Computed values

| Formula | Symmetry | Case | Functional | Result |
|---|---|---|---|---|
| Pb2CoZnS4 | P4/mmm | at 2 GPa | WC | total magnetic moment per atom 0.2 μB per atom |
| Sn3GeO4 | Cm | at 8 GPa | LDA | computed energy gap 0.8 eV |
| Al6NP3Sb2 | P3m1 | - | SCAN | near-Fermi-level density of states (DOS, window half-width ≈ 0.4 eV) 0.077 states/eV per atom |
| GeSe | - | sheet, +0.75% biaxial strain in its plane | revPBE | computed direct band gap 0.874 eV |